Computed values

The (100) surface of Rb4OBr2 in I4/mmm (10.8 Å film) was studied in PBEsol+D3, where its calculated band gap equals 0.9 eV.
The (001) surface plane of InGa$_{2}$AlO$_{6}$ in C2/c, no. 15 (7.8 Å thick layer) was studied in GGA-PBEsol, where its calculated band gap equals 1.3 eV.
Within GGA-PBEsol, the (11-20) surface plane of BaRhPd$_{2}$Ga$_{4}$ in R-3m, no. 166 (4.2 Å thick layer) is found to have a calculated band gap of 0.0 eV.
Within r²SCAN, the (100) surface plane of Ba$_{2}$Y$_{2}$Bi$_{2}$S in I4/mmm, no. 139 (5.2 Å thick layer) is found to have a calculated band gap of 0.0 eV.
Within PBEsol+DMFT, the (110) surface of MgNiN in P4/mmm (8.8 Å film) is found to have a calculated band gap of 0.0 eV.
HgTeSe$_{2}$ in C2/m, no. 12 was studied in HSEsol, where its calculated band gap equals 0.9 eV.
CaCrO4 in Imma was studied in rVV10, where its calculated band gap equals 2.7 eV.
Within HSEsol, the (100) surface of Cs2AuH5 in I4mm (9.3 Å film) is found to have a calculated band gap of 2.4 eV.
A (110) film of MoP (about 8 Å thick, with As for the outermost P) was studied in HSE, where its calculated band gap equals 0.0 eV.
The (100) surface plane of MnNiCu$_{2}$ in I-4m2, no. 119 (5.4 Å thick layer) was studied in r²SCAN, where its calculated band gap equals 0.0 eV.
Within r²SCAN, Al in P4132 is found to have a calculated band gap of 0.0 eV. In the lab, Al (phase not stated) shows a band gap of 0 eV (a metal, no gap).
Within HSE, quicksilver in P6$_{3}$/mmc, no. 194 is found to have a calculated band gap of 0.0 eV. In experiments on Hg (solid, R-3m), the band gap is 0 eV (a metal, no gap).
Sc$_{3}$PdO in I4/mcm, no. 140 was studied in r²SCAN, where its calculated band gap equals 0.0 eV.
Within r²SCAN, a (110)-oriented film of HfZr$_{2}$Ag (thickness ~9 Å, Sc replacing the outermost Zr atoms) is found to have a calculated band gap of 0.0 eV.
The (100) surface plane of NiAgZn$_{4}$ in C2/m, no. 12 (4.3 Å thick layer) was studied in HSE, where its calculated band gap equals 0.0 eV.
The (110) surface of Ca3Zn2Ga in P4/mmm (5.1 Å film) was studied in r²SCAN, where its calculated band gap equals 0.0 eV.
The (010) surface plane of TiCoNi$_{2}$Al$_{2}$ in Cmmm, no. 65 (6.2 Å thick layer) was studied in GGA-PBEsol, where its calculated band gap equals 0.0 eV.
The (100) surface plane of LuVO$_{3}$ in Pnma, no. 62 (5.5 Å thick layer) was studied in HSE, where its calculated band gap equals 2.4 eV.
The (10-10) surface plane of Ti$_{2}$CSb in P6$_{3}$/mmc, no. 194 (5.6 Å thick layer) was studied in r²SCAN, where its calculated band gap equals 0.0 eV.
Within DD-RSH-CAM, silicon(IV) selenide in I-42d, no. 122 is found to have a calculated band gap of 3.7 eV. In experiments on SiSe2 (phase not stated), the band gap is 2.4 eV.
sodium trifluorocuprate in Pnma, no. 62 was studied in LDA, where its calculated band gap equals 0.0 eV.
Within HSE, Al2S3 in R-3c is found to have a calculated band gap of 3.4 eV. In the lab, Al2S3 (α, P61) shows a band gap of 4.1 eV (300 K).
Within r²SCAN+SOC, the (001) surface of TaW6 in I4/mmm (11.1 Å film) is found to have a calculated band gap of 0.0 eV.
Na3Ba3Sb2Bi in P-62m was studied in HSE, where its calculated band gap equals 1.3 eV.
Within r²SCAN+rVV10, the (100) surface of Sc4FeCo3 in I4/mmm (10.8 Å film) is found to have a calculated band gap of 0.0 eV.
The (110) surface of Mo4BSi in P4/mcc (8.1 Å film) was studied in HSE, where its calculated band gap equals 0.0 eV.
Within HSE, Sc$_{6}$IrSb$_{2}$ in P-62m, no. 189 is found to have a calculated band gap of 0.0 eV.
A (10-10)-oriented film of Hf$_{6}$Sn$_{2}$Ge (≈13-Å-thick layer with the outermost Sn substituted by Pb, indices in the ordered crystal's lattice basis) was studied in HISS, where its calculated band gap equals 0.0 eV.
Within HSE, the (100) surface of MgZnTe2 in Pna21 (11.4 Å film) is found to have a calculated band gap of 2.9 eV.
The (10-10) surface plane of Sc$_{4}$Ni$_{2}$ZnGa in R-3m, no. 166 (3.9 Å thick layer) was studied in HSEsol, where its calculated band gap equals 0.0 eV.
Within vdW-DF-C09, L21 ZrNi$_{2}$In is found to have a calculated band gap of 0.0 eV.
MgCd5Te6 in Cm was studied in r²SCAN, where its calculated band gap equals 1.4 eV.